amorphous In-Ga-Zn oxide (In:Ga:Zn = 3:2:1), In atom (bonded to 6 O at 2.11 to 2.44 Å), defect-free, quenched sample 5; r²SCAN with semicore states (remark: such values missed their lab check, which had only other elements; a learned potential made the glass); quadrupole coupling constant C_Q of ¹¹⁵In 230 MHz
interfacial Br at coincident Cu(111)/Ru(0001), one solute atom per 0.72 nm², matched at 13:12 surface cells, rotated by 16.1°, Ru strained by -2.7% and -2.7%; RPBE (remark: not checked against measurements; an idealized interface, with no sites tried inside the Ru); min E_seg vs. substitutional solute in bulk Cu (E_seg < 0: segregation favored) -0.41 eV
reaction Ta(cyclo[CCHCHCHCH])(CO)4* → Ta(CO)4* + cyclo[CCHCHCHCH]* on N-terminated ε-TaN(10-11); harmonic transition-state theory on optB88-vdW//rev-vdW-DF2 (remark: the same calculation in rev-vdW-DF2 missed its lab check on barriers); log10 of the backward rate constant in site⁻¹ s⁻¹ at 300 °C and unit coverages -3.5
tetragonal rutile tin dioxide, Ga_{Sn}–F_{O} center, charge +1, spin 1/2, about Cs symmetry; HSE; spin population summed over all F atoms 0.00 electrons; spin population summed over all Ga atoms -0.01 electrons; spin population summed over all O atoms 1.02 electrons; spin population summed over all Sn atoms -0.01 electrons
isolated Ru atom adsorbed at the B-type ledge of Ag(111) (triangular microfacet geometry); transition-state theory on PBEsol with r²SCAN+rVV10's prefactor (remark: the same calculation in r2SCAN+rVV10 missed its lab check on barriers; the adatom is metastable, as it's lower once it enters or rearranges the surface; only a scale, as the barrier is under 3 kT); rate constant k(25 °C) per path for terrace hops 5.6e+11 s⁻¹; rate constant k(100 °C) per path for terrace hops 6.9e+11 s⁻¹; rate constant k(250 °C) per path for terrace hops 8.9e+11 s⁻¹; rate constant k(400 °C) per path for terrace hops 1e+12 s⁻¹
protolytic elimination of HI from SiH₂I₂ + HBr to form SiH₂BrI in the gas phase; ωB97X-D3(BJ); length of the newly formed Si–Br bond in the first product 2.20 Å; Mayer bond order between the newly bonded Si and Br atoms in the first product 1.17; Hirshfeld stockholder charge on the first product's silicon atom 0.27 e; distance between the newly bonded H and I atoms in the second product 1.61 Å; second-product Mayer bond order for the newly created H–I bond 0.99
SiH₂Cl₂(g) + SiH₄(g) → 2 SiH₃Cl(g); ωB97X-D3(BJ); new Si–H bond length in the product 1.48 Å; Mayer bond order of the new Si-H bond in the product 0.95; new Si–Cl bond length in the product 2.05 Å; Mayer bond order of the new Si-Cl bond in the product 1.13; Hirshfeld charge on Si in the product 0.34 e
clean GaN(10-10) surface, surface N atom (bonded to 3 Ga, and to Ta of the adsorbate; 0.1 Å above the adsorbate-free surface's top heavy atom; one of 2 alike) beside intact adsorbed TaCl5, coverage 1.01 per nm²; r²SCAN on r²SCAN+rVV10 geometries (remark: partly dissociated, with a bond stretched by over 18%); ground-state Bader charge of N -1.54 e; final-state Bader charge of N, including the core-hole charge -1.32 e
a-InGaO (In:Ga = 1:5), In atom (bonded to 5 O; 3.54 Å from the defect) at interstitial H (charge -1; as a hydroxyl; nearest metals Ga at 2.3 Å, Ga at 2.7 Å, Ga at 2.7 Å, Ga at 2.7 Å and In at 2.8 Å); LAK on r²SCAN geometries (remark: such values missed their lab check, which had only other elements; a learned potential made the glass; metals trap two of the electrons, and in HSE06 such forms are almost never as stable as charge +1; includes a lasting rearrangement of the glass); quadrupole coupling constant C_Q of ¹¹⁵In -201 MHz
HfO2 (Pca21), F on O's site next to Sc on Hf's site, charge -1, spin 1/2, on the O site with 3 Hf at a mean 2.10 Å, about C1 symmetry, nucleus: Hf with 7 O at 2.06 to 2.25 Å, 3.44 Å from the atom with the most spin; HSE (remark: this charge is never the stable one; the electron may be partly the host's own); local spin population from Voronoi analysis 0.061 electrons; N_p↑ − N_p↓ in the atom's PAW sphere 0.001 electrons; N_d↑ − N_d↓ in the atom's PAW sphere 0.050 electrons
a-InZnO (In:Zn = 5:1), O atom (bonded to 3 In; 3.56 Å from the defect) at an O vacancy (charge +2; the missing O was bonded to 4 In; nearest metals In at 2.3 Å, In at 2.7 Å, In at 2.7 Å, In at 2.8 Å and In at 3.4 Å); r²SCAN (remark: such values missed their lab check; a learned potential made the glass); ¹⁷O C_Q 2.56 MHz; EFG tensor asymmetry 0.81
SiF₃-C₂H₅ in water, before any attack on the bond shown by the dash; B3LYP-D4/C-PCM; Si–C distance to the leaving group 1.823 Å
reaction Ni(iPr-dad)2* → Ni(iPr-dad)* + iPr-dad* on Al/Ni-terminated NiAl(110) precovered with 1.8 CH3CH(CH2)CH3 per nm², 1.64 nm² cell, iPr-dad: 1,4-diisopropyl-1,4-diazabutadiene; harmonic transition-state theory on RPBE//rev-vdW-DF2 (remark: any barrier to entering the layer is left out; DFT didn't follow the whole path; may be too fast, as any rise to the separated fragments isn't counted); log10 of the reactive sticking probability at 300 °C, assuming no blocking by the layer -39.6
TiCpCl3 adsorbed on Al-terminated Al3Ti(110) precovered with 7.1 CH3 per nm², 1.4 nm² cell; RPBE//rev-vdW-DF2 (remark: the same calculation in rev-vdW-DF2 missed its lab check on clean surfaces; an adsorbed state may be short-lived; the layer has a lower arrangement that the search missed; the layer is metastable); adsorption energy ΔE_ads (exothermic negative) 0.15 eV
alpha-alumina (R-3c, rhombohedral), Li_{Al} defect, charge -1, spin 1/2, about C1 symmetry; PBEsol on HSE06 geometries; spin population summed over all Al atoms -0.01 electrons; spin population summed over all Li atoms 0.00 electrons; spin population summed over all O atoms 1.00 electrons
reaction [Mn(C₂H₃O₂)(H₂O)₄]⁺ + C₂H₃O₂⁻ ⇌ [Mn(C₂H₃O₂)₂(H₂O)₃] + H₂O in water, ligand, in any protonation state: acetate; LC-ωPBE-D3(BJ)/SMD//B3LYP-D4 with no outer waters (remark: the same calculation in ωB97M-V/SMD missed its lab check; the method's mean absolute error on like measurements is 10.4 log units); log10 of the stability constant at 25 °C 5.6
unmodified nickel (111), ordered monolayer of the alcohol C4H10O (R-OH → RO* + ½ H2, R = butyl), 4.81 molecules per nm², 1 per cell; rev-vdW-DF2 (remark: this kind of calculation missed its lab check; such changes were mostly too negative); work function shift ΔΦ on coating -2.22 eV
gas-phase addition Mo((CH3)3CN)2Cl2 + BH3 → MoH(BH2NC(CH3)3)((CH3)3CN)Cl2; PW6B95-D3(BJ)//ωB97X-D3(BJ) (remark: not checked against measurements); ΔH_TS (298 K, singlet, step 2 of 2, vs. separated reactants) -94.2 kJ/mol
gaseous SnH(SiH3), name: hydrido(silyl)tin; binary-encounter-Bethe (BEB) theory on G0W0 levels//ωB97X-D3(BJ) (remark: not checked against measurements); 70 eV total electron ionisation (EI) cross-section 10.2 Å²; 100 eV total electron ionisation (EI) cross-section 9.12 Å²; 200 eV total electron ionisation (EI) cross-section 6.44 Å²; 500 eV total electron ionisation (EI) cross-section 3.46 Å²; 1000 eV total electron ionisation (EI) cross-section 2.02 Å²
bare α-quartz SiO2(0001), closed by siloxane bridges, surface Si atom (bonded to 3 O, and to Cl of the adsorbate; 0.6 Å below the adsorbate-free surface's top heavy atom) beside the adsorbed product of the step HfCl4 → HfCl3* + Cl*, coverage 0.70 per nm²; HSE06 ΔSCF on r²SCAN+rVV10 geometries (remark: its lab check passed, but had no case like this; the product may have lower forms); BE(Si 2p3/2) relative to E_vac of the surface prior to adsorption (single-line experimental calibration) 109.05 eV; E_B(Si 2p3/2) − E_B(substrate Si 2p3/2) 0.02 eV
a-Ga₂O₃, Ga atom (neighbours O at 1.89, 1.94, 1.94 and 1.97 Å; H at 1.65 Å; nearest metal Ga at 2.79 Å; 1.65 Å from the defect) at interstitial H (charge -1; as H on metal; nearest metals Ga at 1.7 Å, Ga at 1.8 Å, Ga at 2.6 Å, Ga at 2.9 Å and Ga at 3.2 Å); r²SCAN (remark: not checked against measurements; a learned potential made the glass; usually not the lowest form at this charge; without the cell's charged background, about 0.2 eV higher per unit of positive charge; with the core hole its sign may differ); initial-state gallium 1s core-electron binding energy minus its mean value in the film without defects -0.15 eV; initial-state Ga 1s core-level binding energy shift relative to the same atom in the defect-free structure -0.66 eV
amorphous oxide with a metal composition of In:Ga:Zn = 1:1:2, Ga atom (bonded to 4 O; 3.04 Å from the defect) at an O vacancy holding one H (charge -1; as H on metal; the missing O was bonded to 1 Ga and 2 Zn; nearest metals Zn at 1.6 Å, Ga at 1.7 Å, Zn at 2.1 Å, Zn at 3.2 Å and Ga at 3.3 Å); r²SCAN (remark: not checked against measurements; a learned potential made the glass; it may ionize in a larger cell; metals trap two of the electrons, and in HSE06 such forms are almost never as stable as charge +1; without the cell's charged background, about 0.2 eV higher per unit of positive charge; with the core hole its sign may differ); initial-state gallium 1s core-electron binding energy minus its mean value in the film without defects -0.17 eV; initial-state Ga 1s core-level binding energy shift relative to the same atom in the defect-free structure 0.04 eV
otherwise clean GaAs(110), reaction CH3* + H* → CH4(g) (recombinative desorption) at two top atoms that face each other across a trough (Ga-CH3 and As-H), 1.35 nm² cell; r²SCAN+rVV10; q_B(reacting Ga, TS) 0.83 e; q_B(reacting As, TS) -0.62 e; q_B(reacting H, TS) 0.14 e; q_B(reacting C, TS) -0.46 e
initially clean Al(110) with 1.1 Cl atoms added per nm², recoil ejection of Cl from the surface, kick along the outward normal to the Cl atom, which has 1 Cl-Al bond to the surface and is outermost, 0.90 nm² cell at 0 K; r²SCAN; Cl–Al internuclear separation for the bond holding it to the surface before the recoil is applied 2.15 Å; q(Cl) of the kicked atom (Bader partitioning, before recoil) -0.83 e; mean partial charge from Bader analysis on the aluminum attached to it before momentum transfer 0.72 e